DFT results

Mg₃CdHgSSe₄ (Pm, monoclinic) ((001) plane strained biaxially by +2.4%, remaining dimensions unchanged) was studied in PBE, where its electron band mass equals 0.10 m_e.

Within PBEsol, In2AlP2As (Imm2) (-3% uniaxial strain along [010], other dimensions held) is found to have an electron band mass of 0.09 m_e.

Within GLLB-SC, HfSnO₄ (Pmc2₁, orthorhombic) is found to have an electron band mass of 0.67 m_e.

Within LDA, cubic spinel zinc thioaluminate is found to have an electron band mass of 0.42 m_e.

InB₃N₄ (P4̄3m, cubic) was studied in GFN1-xTB (tight binding), where its electron band mass equals 0.65 m_e.

Within r²SCAN, GeC (germanium carbide) (P3m1, trigonal) (-4.5% equibiaxial strain in (0001)) is found to have an electron band mass of 0.65 m_e.

Within PBE+D3(BJ), Tl2Al2SSe3 (P3m1) (-1.6% uniaxial strain along [1-100]) is found to have an electron band mass of 0.11 m_e.

GeSiS₄ (I4̄, tetragonal) ((001) plane strained biaxially by +2%, remaining dimensions unchanged) was studied in PBEsol, where its electron band mass equals 0.95 m_e.

Within PBE, a sheet of HfZrS4 (+1% uniaxial strain in its plane, at right angles to a shortest lattice vector) is found to have an electron band mass of 0.46 m_e.

Within r²SCAN, TiVO₄ (P2₁/m, monoclinic) is found to have an electron band mass of 1.43 m_e.

Within vdW-DF2, GeTiO3 (R-3) is found to have an electron band mass of 1.55 m_e.

Within PBEsol, Y₃Sc₂InN₆ (Cm, monoclinic) is found to have an electron band mass of 0.23 m_e.

Within PBEsol, Ga₈P₃As₅ (P2, monoclinic) is found to have an electron band mass of 0.06 m_e.

AuCuO (Cmme, orthorhombic) (at p = 1.5 GPa) was studied in LDA (remark: doubtful: the gap is so narrow that the bands may be inverted), where its electron band mass equals 0.70 m_e.

Pb₂ZrSnO₆ (Cm, monoclinic) was studied in PBE, where its electron band mass equals 0.33 m_e.

Within LDA, Ga₆P₄SbAs (Pm, monoclinic) (-1.2% equibiaxial strain in (001)) (remark: doubtful) is found to have an electron band mass of 0.08 m_e.